Computed values

[RPBE on rescaled r2SCAN geometries] Pd in Fm-3m, interstitial I, most stable site, I taken from HI with release of H2 (remark: not checked against measurements; run without spin, though r2SCAN would give the crystal moments; the small cell strains the interstitial, raising its energy): solution energy E_sol excluding zero-point energy = 4.17 eV, solution energy including r2SCAN zero-point energy = 4.20 eV
[LAK on r2SCAN geometries] amorphous InZnO_x (In/Zn = 1/5), O atom (bonded to 2 In and 1 Zn; to 2 In and 2 Zn without the defect; 3.16 Å from the defect) at interstitial H (charge -1; as H on metal; nearest metals Zn at 1.7 Å, In at 1.9 Å, In at 2.8 Å, Zn at 2.8 Å and Zn at 2.9 Å) (remark: such values missed their lab check; a learned potential made the glass; usually not the lowest form at this charge): C_Q(¹⁷O) = 2.15 MHz
[r2SCAN+rVV10//rev-vdW-DF2] elementary step Ru(CH2CHCHCH2)(CO)3* → Ru(CH2CHCHCH2)(CO)2* + CO* over Ru(0001) in the presence of 1.9 preadsorbed CH2CHCHCH2 species per nm², in-plane cell area 1.59 nm² (remark: the same calculation in rev-vdW-DF2 missed its lab check on clean surfaces' barriers): Ea,app (from the gas-phase reactant) = -3.96 eV, change in transition-state energy from the clean surface, with both energies relative to the gas = 0.16 eV
[harmonic transition-state theory on r2SCAN+rVV10//rev-vdW-DF2] the reaction HCHO* → HCO* + H* on Rh(111) precovered with 3.0 CH2CHCH2 per nm², 1.01 nm² cell (remark: the same calculation in rev-vdW-DF2 missed its lab check on clean surfaces' barriers; any barrier to entering the layer is left out; the slab's lower magnetic state isn't used): log10 γ (reaction probability per gas-phase collision with the surface, no blocking by the layer, 300 °C) = 0.0